First-principles data

Task: estimate the r2SCAN meta-GGA result for PtV6Ge [Pm-3, #200].
Answer: magnitude of the V spin magnetic moment with spin-orbit coupling 0.50 μ_B

Q: What does r2SCAN meta-GGA give for PtCoMoV [Pmmm, #47]?
A: The magnitude of the Co spin magnetic moment with spin-orbit coupling is 1.25 μ_B.

Q: What does r2SCAN meta-GGA give for VPaRbO5 [C2/c, #15]?
A: The magnitude of the V spin magnetic moment with spin-orbit coupling is 0.67 μ_B and the net μ_spin (SOC) is 0.99 μB per formula unit.

Q: What does r2SCAN meta-GGA give for GaVHf [Imma, #74]?
A: The magnitude of the V spin magnetic moment with spin-orbit coupling is 1.58 μ_B and the net μ_spin (SOC) is 0.22 μB per formula unit.

Task: estimate the r2SCAN meta-GGA result for HfCr2Tl3S6 [C2/m, #12].
Answer: magnitude of the Cr spin magnetic moment with spin-orbit coupling 2.79 μ_B and net μ_spin (SOC) 6.11 μB per formula unit

Task: estimate the r²SCAN+rVV10 result for PuSc2Li3Te6 [C2/m, #12].
Answer: magnitude of the Pu spin magnetic moment with spin-orbit coupling 4.75 μ_B

Q: What does r²SCAN+U give for PuAgRb2Br6 [P21/c, #14]?
A: The magnitude of the Pu spin magnetic moment with spin-orbit coupling is 4.65 μ_B and the net μ_spin (SOC) is 4.86 μB per formula unit.

Q: What does r²SCAN+rVV10 give for NpCs2O2S2 [C2/m, #12]?
A: The magnitude of the Np spin magnetic moment with spin-orbit coupling is 0.84 μ_B.

Task: estimate the r2SCAN meta-GGA result for Pt6CrTi [P4/mmm, #123].
Answer: magnitude of the Cr spin magnetic moment with spin-orbit coupling 3.32 μ_B and net μ_spin (SOC) 3.20 μB per formula unit

Task: estimate the r²SCAN+U result for UCrLaO6 [P-31c, #163].
Answer: magnitude of the Cr spin magnetic moment with spin-orbit coupling 2.40 μ_B

Q: What does r2SCAN meta-GGA give for IrFeP [F-43m, #216]?
A: The magnitude of the Fe spin magnetic moment with spin-orbit coupling is 2.02 μ_B.

Q: What does r2SCAN meta-GGA give for AlIrFeNb [F-43m, #216]?
A: The magnitude of the Fe spin magnetic moment with spin-orbit coupling is 2.12 μ_B.

Q: What does r2SCAN meta-GGA give for U2TiS5 [Pnma]?
A: The magnitude of the U spin magnetic moment with spin-orbit coupling is 2.28 μ_B, the magnitude of the Ti spin magnetic moment with spin-orbit coupling is 0.45 μ_B and the net μ_spin (SOC) is 5.75 μB per formula unit.

Task: estimate the r²SCAN+rVV10 result for U2LaK3S6 [C2/m, #12].
Answer: magnitude of the U spin magnetic moment with spin-orbit coupling 2.42 μ_B and net μ_spin (SOC) 5.77 μB per formula unit

Q: What does r2SCAN meta-GGA give for IrRh9Fe2 [P4/mmm, #123]?
A: The magnitude of the Fe spin magnetic moment with spin-orbit coupling is 3.38 μ_B.

Task: estimate the r2SCAN meta-GGA result for Li3LaNp2S6 [C2/m].
Answer: magnitude of the Np spin magnetic moment with spin-orbit coupling 3.46 μ_B

Q: What does r²SCAN+rVV10 give for BiCaSr [P4/nmm, #129]?
A: The magnitude of the Ca spin magnetic moment with spin-orbit coupling is 0.23 μ_B and the net μ_spin (SOC) is 0.99 μB per formula unit.

Task: estimate the r2SCAN meta-GGA result for PuPbRb2O6 [R-3m, #166].
Answer: magnitude of the Pu spin magnetic moment with spin-orbit coupling 1.13 μ_B

Q: What does r2SCAN meta-GGA give for Ce3Ru4Sn13 [Pm-3n]?
A: The magnitude of the Ce spin magnetic moment with spin-orbit coupling is 0.92 μ_B.

Q: What does r2SCAN meta-GGA give for V6NiSb [Pm-3]?
A: The magnitude of the V spin magnetic moment with spin-orbit coupling is 0.43 μ_B, the magnitude of the Ni spin magnetic moment with spin-orbit coupling is 0.55 μ_B and the net μ_spin (SOC) is 3.93 μB per formula unit.

Q: What does r2SCAN meta-GGA give for NbMgAc2O6 [P21/c, #14]?
A: The magnitude of the Nb spin magnetic moment with spin-orbit coupling is 0.43 μ_B and the net μ_spin (SOC) is 1.00 μB per formula unit.

Task: estimate the r2SCAN meta-GGA result for Ca2NiIr3Sn4 [P-4m2].
Answer: magnitude of the Ni spin magnetic moment with spin-orbit coupling 0.29 μ_B and net μ_spin (SOC) 0.31 μB per formula unit

Task: estimate the r2SCAN meta-GGA result for rock-salt americium phosphide.
Answer: magnitude of the Am spin magnetic moment with spin-orbit coupling 5.72 μ_B, magnitude of the P spin magnetic moment with spin-orbit coupling 0.26 μ_B and net μ_spin (SOC) 5.85 μB per formula unit

Q: What does r2SCAN meta-GGA give for SnMoTi [I4/mmm, #139]?
A: The magnitude of the Ti spin magnetic moment with spin-orbit coupling is 0.17 μ_B.